{"formula": "cubic tungsten (W)", "sg": "#223", "case": "Cr interstitial migration", "xc": "r2SCAN meta-GGA", "remark": "not checked against measurements", "solution energy at the highest saddle point, relative to bulk Cr [eV]": 6.89}
{"formula": "amorphous In-Ga-Zn-O (In:Ga:Zn = 2:1:2)", "case": "O atom (neighbours Ga at 1.86 Å (which has 5 O), Zn at 1.89 Å (5 O), Zn at 1.90 Å (4 O); 3.94 Å from the defect) at an O vacancy (charge +2; the missing O was bonded to 3 In and 1 Zn; nearest metals Zn at 2.0 Å, In at 2.2 Å, In at 2.6 Å, Zn at 2.8 Å and In at 3.2 Å)", "xc": "r2SCAN meta-GGA", "remark": "not checked against measurements; a learned potential made the glass; without the cell's charged background, about 0.2 eV higher per unit of positive charge; with the core hole its sign may differ", "initial-state O 1s core-level binding energy shift relative to the O average in the defect-free film [eV]": -0.52, "defect-induced initial-state shift in the O 1s binding energy of the same atom [eV]": -0.53}
{"formula": "heavily doped InP (F-43m) with 3.12% substitution of In by Hg ([Hg] = 6.1×10²⁰ cm⁻³)", "case": "neutral dopants in a periodic supercell, lattice constants fixed at the undoped r2SCAN+rVV10 values, without SOC", "xc": "TASK on r²SCAN geometries", "remark": "the same calculation in HSE06 missed its lab check", "calculated change in Eg with doping (host-like valence edge to host-like conduction edge) [eV]": -0.096}
{"formula": "Ru(dmpd)2 adsorbed on Ru(10-15) precovered with 5.9 O per nm²", "case": "1.69 nm² cell, dmpd: 2,4-dimethylpentadienyl", "xc": "RPBE//rev-vdW-DF2", "remark": "the same calculation in rev-vdW-DF2 missed its lab check on clean surfaces; the layer rearranges into a higher form than its reference, and a lower one may exist; an adsorbed state may be short-lived; the search may have missed a lower arrangement of the layer; it binds differently on the clean surface", "coverage-induced change in adsorption energy from the clean surface (positive if weaker) [eV]": 2.45}
{"formula": "otherwise H-covered diamond(111)", "case": "reaction H2O(g) → OH* + H* (dissociative adsorption) at two neighbouring top atoms (bare C and bare C), 0.88 nm² cell", "xc": "RPBE//r²SCAN+rVV10", "remark": "r2SCAN+rVV10 missed its lab check on barriers; a spin crossing wasn't calculated", "reverse barrier [eV]": 3.01}
{"formula": "ordered Hf₀.₅Zr₀.₅O₂", "sg": "#7", "case": "complex formed by a N-on-O substitution and a Ta-on-Hf substitution (NO–TaHf), polar orthorhombic phase, Hf and Zr in alternate (001) planes, charge +1, spin 1/2, on the O site with 2 Hf and 1 Zr at a mean 2.11 Å, about C1 symmetry, nucleus: Zr with 6 O at 2.03 to 2.26 Å and 1 N at 2.28 Å, 2.28 Å from the atom with the most spin", "xc": "r²SCAN on HSE06 geometries", "remark": "hardly checked against measurements for such a metal; this charge is never the stable one; the isotropic part is numerically unsure by about 3 MHz; the isotropic part lacks core polarization; in a test radical the isotropic part was over 25% off the all-electron value", "a_iso(⁹¹Zr) [MHz]": 9.79}
{"formula": "cubic IrAl", "sg": "#221", "case": "nitrogen atoms inserted at random interstitial positions, defect-to-lattice-site ratio 11.8:100, initial position set by a DFT site search, no thermal displacements, directional average", "xc": "r²SCAN + Kubo-Greenwood on PBEsol geometries", "remark": "not checked against measurements; spin-orbit coupling, which is left out, would probably raise it; the interstitials may not be on their most stable site; another site could change it twofold or more; many interstitials left their starting site; not fully relaxed", "residual (zero-temperature) resistivity [uOhm cm]": 195, "residual resistivity per unit defect concentration [μΩ cm per % of sites]": 17}
{"formula": "Si₀.₅Ge₀.₅(100) with each Si–Ge dimer capped by OH at Si and H at Ge, alternating sides along the row", "case": "etch step (*GeH)(*Si)2Si(OH) + HF(g) → (*GeH)(*Si)2SiF + H2O(g) (HF replacing OH), target Si bound before the step to O at 1.66 Å, Ge at 2.47 Å and two Si neighbours at 2.35 and 2.36 Å, 1.66 Å bond severed, in-plane cell area 1.22 nm²", "xc": "r²SCAN+rVV10", "remark": "one random arrangement of the alloy", "length of the newly formed Si–F bond in the product [Å]": 1.62}
{"formula": "substrate-free film of 8 cation layers cut parallel to (001) from crystalline GeO₂ of the α-PbO₂ structure type (Pbcn)", "case": "Miller indices referred to a 4.3 × 5.3 × 4.8 Å cell, clean surface", "xc": "one-shot HSE06 on r²SCAN+rVV10 orbitals and geometries", "remark": "not checked against measurements; the k-mesh can miss a band edge", "bulk-referenced electron affinity (average of the two surfaces) [eV]": 5.99}
{"formula": "fluorinated wurtzite ZnO(10-10), with 11.9 F per nm²", "case": "ligand transfer F* + B(NMe2)3 → NMe2* + BF(NMe2)2, which hands NMe2 to a top Zn atom (originally bonded to 4 F and 1 O), 1.34 nm² cell", "xc": "HSE06-D3(BJ)//r²SCAN+rVV10", "remark": "r2SCAN+rVV10 missed its lab check on barriers; other bonds change too; the path was followed in a higher electronic state; the product has a lower form; the surface is metastable, as it has a lower form", "effective activation energy Ea,eff (largest uphill climb from any state to a later one, desorption included) [eV]": 1.12}
{"formula": "reaction Ni(iPr-amd)2* → Ni(CH3CH(CH3)NC(CH2)NCH(CH3)CH3)(iPr-amd)* + H* on Ni/Si-terminated NiSi(111) precovered with 3.9 CH3 per nm²", "case": "1.54 nm² cell, iPr-amd: N,N'-diisopropylacetamidinate", "xc": "optB88-vdW//rev-vdW-DF2", "remark": "the same calculation in rev-vdW-DF2 missed its lab check on clean surfaces' barriers; the surface itself rearranges; the layer rearranges into a higher form than its reference, and a lower one may exist", "apparent activation energy relative to the gas-phase reactant [eV]": 0.11}
{"formula": "cubic cuprous oxide (Cu₂O)", "sg": "#224", "case": "N at an interstitial site (Nᵢ)", "xc": "r²SCAN with HSE06 band edges", "remark": "a lower state may be missing; spin-orbit coupling matters here, and is left out", "(+1/0) thermodynamic transition level above the valence band edge [eV]": 0.95, "(+1/0) thermodynamic transition level below the conduction band edge [eV]": 1.08}
{"formula": "Si3Ge (P-4m2) with Sb on 0.521% of the Si sites (1.9×10²⁰ cm⁻³)", "case": "ordered alloy, periodic array of neutral dopants, site beside 2 Si and 2 Ge, at the undoped r2SCAN lattice, site symmetry mm2, no spin-orbit coupling", "xc": "r2SCAN meta-GGA", "remark": "the same calculation in HSE06 missed its lab check; another form is close in energy, and other methods may prefer it; the sampled k-points may miss some valleys", "height of the Fermi level above the valence band top [eV]": 0.766, "electron conductivity effective mass [m_0]": 0.453, "unscreened plasma frequency [eV]": 0.757}
{"formula": "silanol-terminated SiO₂ (α-cristobalite, (101) face) with 4.9 single ≡Si–OH sites per nm²", "case": "surface O atom (bonded to Si, and to Ge of the adsorbate; 0.3 Å below the adsorbate-free surface's top heavy atom) beside the adsorbed product of the step O-GeCl3* + Sb(SiMe3)3 → O-GeCl2(Sb(SiMe3)2)* + SiMe3Cl (earlier: GeCl4 binds at O-H and loses Cl as HCl), surface coverage 0.61 nm⁻²", "xc": "r²SCAN on r²SCAN+rVV10 geometries", "remark": "the product may have lower forms", "ground-state partial charge on O from Bader analysis [e]": -1.46}
{"formula": "interstitial C close to the interfaces between SiO₂ and both polar basal faces of 4H-SiC (model 3)", "case": "d = 1.9 Å into 4H-SiC, interface 1, 4H-SiC (0001) (Si face)/SiO₂, q = +2: bonded to 1 C + 2 Si, q = -2: bonded to 4 Si", "xc": "HISS", "remark": "one site in one model; the defect moves or rebonds away from this site; its depth differs with its charge; the same calculation in HSE06 missed its lab check", "defect effective U parameter centered on charge state +1 [eV]": 0.75, "defect effective U parameter centered on charge state 0 [eV]": 0.86, "defect effective U parameter centered on charge state -1 [eV]": 1.07}
{"formula": "the gas-phase reaction ZnCl2(PH3) → ZnCl2 + PH3", "xc": "ωB97M-V//PBE0-D3(BJ)", "remark": "not checked against measurements", "reaction Gibbs free energy at 298 K and 1 bar [kJ mol⁻¹]": 4, "reaction Gibbs free energy at 500 K and 1 bar [kJ mol⁻¹]": -20, "reaction Gibbs free energy at 700 K and 1 bar [kJ mol⁻¹]": -43}
{"formula": "Ru2Al3", "sg": "I4/mmm", "case": "free-standing 1.43 nm thick (001) film, 10 atomic layers, both faces Al-terminated and cut 1.26 Å above the next Ru layer, 300 K, current along [110]", "xc": "PBEsol on rescaled r²SCAN geometries", "remark": "not checked against measurements", "ballistic Landauer conductance per width [G₀/nm]": 9.00, "ballistic conductance per unit area [×10¹⁵ S/m²]": 0.489, "ballistic conductance per unit area normalised by its bulk value": 0.945, "CRTA conductivity divided by the bulk value at identical τ": 1.10}
{"formula": "cubic germanium (Ge)", "sg": "#227", "case": "C replacing Ge at a full screw dislocation, Burgers vector 1/2⟨110⟩, line along ⟨110⟩, core structure: glide set, reconstructed with a double period, one defect per 16.1 Å of line", "xc": "HSE06 on r²SCAN geometries", "remark": "the same calculation in r2SCAN missed its lab check in Si; an electronic state is unsure", "segregation energy to the dislocation for charge state 0, sign chosen so that positive means attraction [eV]": 0.28}
{"formula": "clean antimony-terminated silicon (001) surface, 2×1", "case": "neutral S atom on Si's site, 2.36 nm² surface cell", "xc": "r²SCAN+rVV10", "remark": "this method missed its lab check; includes a rearrangement of the surface; may include the trapping of the dopant's carrier", "ΔE(9→3) between dimer rows, negative when favorable [eV]": -0.07, "segregation energy from layer 9 to layer 3 (beneath a dimer row), negative if favorable [eV]": -0.24}
{"formula": "indium gallium oxide (amorphous, 1 In per 1 Ga)", "case": "O atom (neighbours Ga at 1.80 Å (which has 4 O), In at 2.05 Å (5 O), In at 2.21 Å (6 O)), defect-free quenched configuration #8, spectral broadening 1 eV, measured ZnO peak used as the energy calibration standard", "xc": "r²SCAN with half a core hole", "remark": "such values missed their lab check; a learned potential made the glass", "O K-edge XANES onset energy at σ = 0.25 Mb [eV]": 531.97, "O K-edge XAS centroid (528–548 eV) [eV]": 539.04, "energy of the 1st of 4 peaks in the oxygen K-edge X-ray absorption spectrum [eV]": 534.1, "energy position of oxygen K-edge XANES peak 2 of 4 [eV]": 535.8, "O K-edge XANES peak position (peak 3 of 4) [eV]": 537.7, "O K-edge NEXAFS peak position (4th of 4) [eV]": 540.0}
{"formula": "polar orthorhombic (Pca21) Hf0.5Zr0.5O2 with Sr on 3.12% of the cation sites and compensating vacancies on 1.56% of the O sites", "case": "(001) film at +1% biaxial strain, one quasi-random Zr16Hf15SrO63 cell, uniform polarization reversal with the polar and spacer layers swapping roles", "xc": "r2SCAN meta-GGA", "remark": "not checked against measurements", "switching barrier Eb [meV per formula unit]": 24.6, "total energy change on polarization reversal with the dopant configuration frozen [meV per formula unit]": 14.4, "ferroelectric polarization Ps along c, half of the total reversal 2P_s [μC/cm2]": 43.6}
{"formula": "additional molybdenum atom in the amorphous Ta₃N₅ matrix", "case": "charge state 0, averaged over the lowest-energy site in each cell", "xc": "r2SCAN meta-GGA", "remark": "this method missed its lab check; a learned potential made the glass; charge or spin leaves the guest in some cells", "NN distance around Mo [Å]": 2.02}
{"formula": "ZrSiO4", "sg": "I41/amd", "case": "interstitial As, with the pure elements as reservoirs", "xc": "rev-vdW-DF2 with HSE06 band edges", "remark": "a lower state may be missing; an unsure finite-size correction; the guest may have taken a host atom's site; not checked against measurements", "defect formation enthalpy with the Fermi energy at midgap [eV]": 6.69, "favoured charge state with the Fermi energy at the middle of the band gap [e]": 3}
{"formula": "short-circuited RuAl(110)/Hf₀.₅Zr₀.₅O₂(001)/RuAl(110) capacitor with a ferroelectric Pca2_1 film", "case": "8 cation planes thick, ordered alloy, CsCl-type RuAl strained to fit the film, abrupt single-domain model, polarization counted from cubic fluorite, with 1/2 O removed and 1/2 F added for each outermost cation at its top interface, polarized toward the top interface, at the interface that the polarization points away from", "xc": "r²SCAN+rVV10", "remark": "not checked against measurements", "out-of-plane separation Δz between the film's outermost cations and the electrode's terminating plane [Å]": 2.74, "out-of-plane buckling of the electrode's atomic layer adjacent to the film [Å]": 0.28, "σ_Bader (electrode half next to the interface) [e/nm²]": 4.25, "mean Bader charge q_Bader of the film's outermost O [e]": -1.40, "max. height of film O above the film's terminating cation layer [Å]": 1.59}
{"formula": "clean Cu(111)", "case": "C atom (in C10H14CuO4; bonded to 3 H and C; one of 4 alike) of the adsorbed product of the step Cu(acac)2 → Cu(acac)* + acac*, surface coverage 1.14 nm⁻²", "xc": "r²SCAN on r²SCAN+rVV10 geometries", "remark": "the product may have lower forms", "ground-state partial charge on C from Bader analysis [e]": 0.06, "initial-state ΔBE(C 1s) range across like atoms (max − min) [eV]": 0.07}
{"formula": "the aqueous cleavage of the Si-Si bond of SiH2(SiH3)-SiH3 (a cluster model of silicon) by water", "case": "6 further explicit waters, in pure water, direct path with no adduct", "xc": "PBE0-D3(BJ)/SMD//B3LYP-D4", "remark": "this method missed its lab check", "ΔG(separated reactants → reactant complex) at 25 °C [kJ mol⁻¹]": 21.8, "G(TS1) − G(separated reactants), Si-O forms, Si-Si breaks, 2 H transfers, 25 °C [kJ mol⁻¹]": 114.8, "ΔG(INT) relative to isolated reactants (bond cleaved, new group on central atom, T = 25 °C) [kJ mol⁻¹]": 107.7, "product-complex free energy at 25 °C, referenced to the free reactants [kJ mol⁻¹]": -24.4}
{"formula": "cubic ScAl", "sg": "#221", "case": "isolated 2.39 nm thick (110) slab, number of atomic layers: 10, T: 300 K, transport axis: [11̄0]", "xc": "RPBE on rescaled r²SCAN geometries", "remark": "not checked against measurements", "ballistic conductance per unit width at E − EF = -0.2 eV [G₀/nm]": 12.1, "ballistic conductance per unit width at E − EF = -0.1 eV [G₀/nm]": 11.7, "ballistic conductance per unit width at E − EF = +0.1 eV [G₀/nm]": 11.8, "ballistic conductance per unit width at E − EF = +0.2 eV [G₀/nm]": 12.8}
{"formula": "gas-phase abstraction Pt(CH3)3Cp + CH3 → Pt(CH2)(CH3)2Cp + CH4", "xc": "PBE0-D3(BJ)//ωB97X-D3(BJ)", "remark": "the same calculation in ωB97M-V missed its lab check on activation energies", "Δ‡H at 298 K (doublet PES, referenced to separated reactants) [kJ mol⁻¹]": 30.5}
{"formula": "theta-Al2O3", "sg": "C2/m", "case": "vacancy of Al next to interstitial H, charge +1, spin 3/2, on the Al site with 4 O at a mean 1.77 Å, about Cs symmetry, nucleus: O with 2 Al at 1.91 Å, with the most spin", "xc": "r²SCAN on HSE06 geometries", "¹⁷O quadrupolar coupling constant CQ [MHz]": -15.0, "site spin magnetisation (Voronoi-cell integration) [electrons]": 0.888}
{"formula": "Al(Me-amd)Cl₂ adsorbed on Al/Ru-terminated RuAl(110)", "case": "Me-amd: N,N'-dimethylacetamidinate", "xc": "RPBE//rev-vdW-DF2", "remark": "the same calculation in rev-vdW-DF2 missed its lab check", "Ead (negative = bound) [eV]": -0.14, "formation energy E_f with respect to solid aluminum and gaseous CH₄, NH₃, HCl and H₂ [eV]": 1.86}
{"formula": "aqueous-phase scission of the germanium–silicon bond in GeH₂F-SiH₃ (a molecular model for SiGe) by HF", "case": "with 3 extra water molecules treated explicitly, 1 mol L⁻¹ etchant, direct pathway involving no adduct", "xc": "LC-ωPBE-D3(BJ)/SMD//B3LYP-D4", "remark": "this method missed its lab check; ωB97M-V's barriers for Ge and SiGe are far above those from measured etch rates", "Gibbs free energy of activation ΔG‡ at 25 °C for the greatest climb from the reactants or any previously reached minimum [kJ mol⁻¹]": 169.3, "per-bond log10 TST rate (rate in s⁻¹) for 1 M etchant at T = 25 °C": -16.9}
{"formula": "solid Y(C12H22NO2)3 (C12H22NO2 has SMILES CCC(C=C([O-])C(C)(C)C)=NCCOC)", "case": "hypothetical molecular crystal built by substitution into the Er analogue's structure, P21/c, 4 f.u. per primitive cell", "xc": "PBE0-D4//rev-vdW-DF2", "remark": "the same calculation in rev-vdW-DF2 missed its lab check on differences between like compounds", "electronic sublimation energy (no vibrational corrections) [kJ mol⁻¹]": 153.6, "Δ_subH at 298 K (approximated by static Δ_subE − 2RT) [kJ mol⁻¹]": 148.6, "D4 dispersion correction to the static sublimation energy [kJ mol⁻¹]": 190.7}